{"formula": "gaseous GeH3(SiH3)⁻", "case": "doublet, anion of: (silyl)germane", "xc": "ωB97X-D3(BJ)", "remark": "the ion is at best metastable", "minimum center–ligand bond length r(Ge–H) [Å]": 1.569, "maximum Ge–H distance (central atom to ligand) [Å]": 1.619, "distance between Ge and Si [Å]": 2.577, "H-Ge-H bond angle (min.) [degrees]": 100, "largest ∠H–Ge–H [degrees]": 101, "minimum H-Ge-Si angle [degrees]": 105}
{"formula": "gas-phase reaction SiCpF3 → SiCpF2 + F", "xc": "a collision-limit estimate on r2SCAN-D4//PBE0-D3(BJ)", "remark": "not checked against measurements", "log10(k∞,max/s⁻¹) at 200 °C": -55.1, "log10(k∞,max/s⁻¹) at 300 °C": -42.4, "log10(k∞,max/s⁻¹) at 400 °C": -33.5}
{"formula": "regular Si-Si bond with added O near the interface of Si4O5N2 on Si(001)", "case": "1.0 Å from interface 1 on the Si side", "xc": "HISS", "remark": "one site in one model; shallow levels aren't counted", "stable charge q for E_V ≤ E_F ≤ E_C of Si [e]": 0.00}
{"formula": "gaseous PEt3", "case": "name: triethylphosphine", "xc": "B2GP-PLYP-D3(BJ)//ωB97X-D3(BJ)", "remark": "not checked against measurements", "AIE [eV]": 7.42}
{"formula": "bare W(110)", "case": "C atom (in C6H6N; bonded to N and 2 C, and to W of the surface) of the adsorbed product of the step aniline → NHPh* + H* (aniline dissociates at a bond to H), coverage 0.88 per nm²", "xc": "PBEsol ΔSCF on r2SCAN+rVV10 geometries", "remark": "not checked against measurements; the product may have lower forms", "core-level C 1s binding-energy shift (relative to C bonded to N and 2 C in gaseous aniline, after adding the adsorbate-free surface's work function) [eV]": -1.00}
{"formula": "2H-tungsten disulfide", "sg": "P6_3/mmc", "case": "(H_i–C_S) defect complex, C_3v-symmetric center with charge -1, 2H host at measured lattice parameters", "xc": "PBEsol", "H-C bond distance at the defect site [Å]": 1.102}
{"formula": "pseudomorphic Co on Pt(111)", "xc": "rev-vdW-DF2", "remark": "the same calculation in r2SCAN+rVV10 missed its lab check on wetting", "ΔE per atom for adding monolayer 1 from unstrained bulk metal (< 0 for wetting) [eV]": 0.42, "incremental formation energy per atom of layer 2 vs. unstrained bulk metal [eV]": 0.10, "incremental formation energy per atom of layer 3 vs. unstrained bulk metal [eV]": 0.34, "γ(1 ML/substrate) − γ(bare substrate), with μ_metal = E_bulk [J/m²]": 0.99, "mean adatom binding energy in the first ML, gas-phase atom reference (positive = bound) [eV]": 4.75, "energy per atom to bury the first monolayer beneath the top substrate layer [eV]": -0.69}
{"formula": "monoclinic InGaZnO4 (IGZO)", "sg": "P2/m", "case": "(Zn_Ga–Li_Zn) defect complex, no cation disorder, lowest-energy defect geometry at each charge", "xc": "DD-r2SCAN", "remark": "the supercell may bias an open shell's anisotropy; not checked against measurements", "lowest diagonal component of the elastic dipole tensor in its principal axes, for charge state -1 and a Fermi level at the valence band edge (positive if it swells the crystal) [eV]": 0.2, "P_2 (principal elastic dipole components ordered P_1 ≤ P_2 ≤ P_3, positive = expansive), q = -1, E_F = E_VBM [eV]": 2.4, "largest principal value of the elastic dipole tensor in charge state -1 with the Fermi level at the VBM (positive for lattice expansion) [eV]": 2.9}
{"formula": "O2 adsorbed on 4H-SiC(0001), with one H on each top Si atom", "case": "coverage 1.02 per nm², reacted: split into 2 × OH (with H from the surface, on Si), 1 O-O bond opened", "xc": "rev-vdW-DF2//r2SCAN+rVV10", "remark": "not checked against measurements; other products may be lower", "reactive adsorption energy relative to the gas-phase molecule (negative = exothermic) [eV]": -6.74}
{"formula": "non-crystalline Ga2O3", "case": "O atom (bonded to 3 Ga; 2.44 Å from the defect) at interstitial H (charge -1; as a hydroxyl; nearest metals Ga at 2.5 Å, Ga at 2.6 Å, Ga at 2.6 Å, Ga at 2.7 Å and Ga at 3.0 Å)", "xc": "r2SCAN", "remark": "such values missed their lab check; a learned potential made the glass; metals trap two of the electrons, and in HSE06 such forms are almost never as stable as charge +1", "¹⁷O C_Q [MHz]": 4.80, "EFG tensor asymmetry": 0.87}
{"formula": "uncovered (110) face of molybdenum", "case": "N atom (bonded to 2 C and Ta, and to Mo of the surface; one of 3 alike) of intact adsorbed Ta(NMe2)5, coverage = 0.89/nm2", "xc": "r2SCAN on r2SCAN+rVV10 geometries", "remark": "partly dissociated, with a bond stretched by over 18%; at best metastable, as a reacted form is lower", "initial-state Bader charge of N (no core hole) [e]": -1.26, "final-state Bader charge of N, including the core-hole charge [e]": -1.21, "adsorbate Bader electron gain in the core-hole state (overstates charge transfer)": 0.69, "CLS_max − CLS_min for N 1s over like atoms (initial state) [eV]": 0.09}
{"formula": "clean (0001) facet of Ru", "case": "full inhibitor layer of (dimethylamino)dimethyl(3,3,3-trifluoropropyl)silane (bound by SiMe2(C2H4CF3)(NMe2) → SiC7H15NF3* + ½ H2), 1.57 nm² slab cell, inhibitor loading 1.9 molecules/nm²", "xc": "r2SCAN+rVV10", "remark": "this method missed its lab check on layers' densities and losses", "mean ΔE_r per molecule [eV]": -1.46, "reaction energy of re-inserting the least stable molecule into the layer [eV]": -1.23}
{"formula": "zinc-doped cubic rocksalt Al0.67Sc0.33N (12.5% of cation sites) with a compensating nitrogen deficiency of 4.17% of the N sites", "case": "fully relaxed, single Al26Sc16Zn6N46 SQS", "xc": "r2SCAN+rVV10", "effective coordination number of aluminum": 5.5, "mean interatomic distance from Al to its bonded neighbors [Å]": 2.053, "effective coordination number of scandium": 5.8, "mean interatomic distance from Sc to its bonded neighbors [Å]": 2.172, "effective coordination number of zinc": 4.9, "mean interatomic distance from Zn to its bonded neighbors [Å]": 2.125}
{"formula": "Fe on Mo's site in free-standing monolayer 2H-MoTe2", "xc": "dielectric-dependent range-separated hybrid r2SCAN", "thermodynamically stable charge state with the Fermi level at mid-gap [e]": 0.00, "upper limit of the stable charge-state range [e]": 1, "lower end of the range of stable charges [e]": -1}
{"formula": "VAl3", "sg": "I4/mmm", "case": "(213) surface, outer planes as cut: Al/Al/V/Al at depths of 0.0/0.4/0.7/1.1 Å, axes: 3.8 × 3.8 × 8.3 Å", "xc": "RPBE//rev-vdW-DF2", "remark": "not checked against measurements", "surface energy (at mid-range chemical potentials) [J/m²]": 1.51}
{"formula": "surface reaction Mo(NH)Cl2(ads) + H(ads) → Mo(NH)Cl(ads) + HCl(ads) on Mo/N-terminated β-Mo2N(001)", "xc": "rev-vdW-DF2", "remark": "this method puts whole depositions too far uphill", "ΔE_rxn (species adsorbed separately) [eV]": 1.62}